r2SCAN run on orthorhombic GdNiGa₂ [Cmcm] finished: shear modulus = 49 GPa, Young's modulus = 125 GPa
r2SCAN run on trigonal Sc₃ZnGa₂ [P3̄m1] finished: calculated band gap = 0.00 eV
r2SCAN+rVV10 run on monoclinic Sr₃Ge₂Se₇ (100) surface [P2₁/c] finished: surface energy = 0.44 J/m²
the study of a defect in DD-RSH-CAM (with r2SCAN's lattice and size correction) run on rutile SnO₂ [P4₂/mnm], N atom occupying an O lattice site finished: defect's donor level by DD-RSH-CAM, below the conduction-band bottom = 3.87 eV, defect's acceptor level by DD-RSH-CAM, above the valence-band top = 3.74 eV, defect's deepest level by DD-RSH-CAM, from the nearer band edge = 0.41 eV
r2SCAN+U (on a learned potential's structures, which DFT didn't relax again where its forces were small, with any size correction from that potential's own relaxations) run on NiMnSc2O6 [P21/c] (remark: here with no correction for the supercell's size) finished: migration barrier for O by vacancies along the easiest path = 0.89 eV
r2SCAN run on CaRhGe3 [I4mm] finished: bulk modulus = 93 GPa
an optimally tuned hybrid with spin-orbit coupling run on tetragonal AgBiF₄ [P4/mmm] finished: calculated band gap = 5.59 eV
the study of a defect in DD-RSH-CAM (with r2SCAN+rVV10's lattice and size correction) run on orthorhombic ordered InAs₀.₇₅P₀.₂₅ [Pmm2], As-on-In antisite defect finished: defect's deepest level by DD-RSH-CAM, from the nearer band edge = 0.19 eV
G0W0 from r2SCAN, before the exciton run on perovskite CaZrS₃ [Pnma] finished: calculated band gap by G0W0, before the exciton = 2.30 eV
the study of adsorption in HSE06+D4 (starting from r2SCAN's structures) run on cubic ordered Sr₀.₂₅Ca₀.₇₅O (110) surface [Pm3̄m] finished: adsorption energy of F by HSE06+D4 = 0.202 eV
r2SCAN+rVV10 run on rhombohedral Bi₆TeO₁₂ [R3̄], neutral vacancy on the O sublattice, μ_O at the O-rich limit finished: formation energy = 2.53 eV
r2SCAN+U run on tetragonal Ca₂MnF₆ [I4/mmm] finished: density = 3.60 g/cm³, energy above competing phases = 20 meV/atom
r2SCAN+rVV10 run on tetragonal Sr₂Ca₂P₂O [I4/mmm] finished: volume = 23.2 Å³ per atom
r2SCAN run on hexagonal BaNi₂Al₉ (112̄1) surface [P6/mmm], without spin polarization finished: surface energy = 1.07 J/m²
r2SCAN+rVV10 run on V-phase Sc₂AlSi₂ finished: shear modulus = 82 GPa, Young's modulus = 197 GPa
HSE06 run on orthorhombic Ca₂PtO₄ [Cmmm] finished: magnetic moment = 0.00 μB per atom
r2SCAN+rVV10 run on orthorhombic AgZnGaSe₃ (100) surface [C222] finished: surface energy = 0.52 J/m²
r2SCAN+rVV10 run on KNa2GdI6 [R3] (remark: the magnetic order is undecided) finished: magnetic moment = 0.70 μB per atom
PBEsol run on monoclinic TaV₅C₆ [C2/m] finished: magnetic moment = 0.00 μB per atom
r2SCAN run on TiAl3-type VPd₃ finished: largest atomic moment = 1.61 μB, magnetisation = 0.00 T, size of the spin polarisation at Fermi level = 0.00 %, lead of parallel spins over the best other order = -80 meV per magnetic atom
r2SCANh run on orthorhombic BaCdO₂ [Pnma] finished: calculated least direct gap = 2.30 eV, density = 6.96 g/cm³, energy above competing phases = -23 meV/atom
r2SCAN run on orthorhombic SrV₂O₆ [Pnma] finished: formation energy = -2.82 eV per atom
HSE06 run on monoclinic CuBeGaSe₃ [Cc] finished: volume = 20.3 Å³ per atom
r2SCAN run on WNi2 [Immm] finished: shear modulus = 113 GPa, Young's modulus = 297 GPa
vdW-DF-cx run on Mg3MoO6 [R3] finished: volume = 10.6 Å³ per atom
HSE06 run on rhombohedral KTaWO₆ [R3m] finished: calculated least direct gap = 3.21 eV
r2SCAN+rVV10 run on Ca3Bi2O [Cmcm] finished: shear modulus = 26 GPa, Young's modulus = 66 GPa
HSE06, of the electrons alone, at long wavelengths run on tetragonal BaLa₂ZnO₅ [I4/mcm] finished: birefringence = 0.021, refractive index = 2.040
LDA run on YIrSi [Pnma], (001) surface finished: surface energy = 2.00 J/m²
r2SCAN run on cubic BiPdTe [P2₁3], neutral vacancy on the Bi sublattice finished: change of the net moment by a vacancy = 0.00 μB
r2SCAN+rVV10 run on Zn2TeS [I-42d], neutral S vacancy finished: change of the net moment by a vacancy = 0.00 μB
r2SCAN+rVV10 run on rock salt BaSe finished: density = 4.98 g/cm³, energy above competing phases = -340 meV/atom, cohesive energy = 4.86 eV/atom; vs experiment: density 5.02 g/cm³ (cubic, 298 K), cohesive energy 4.15 eV per atom (heats of formation)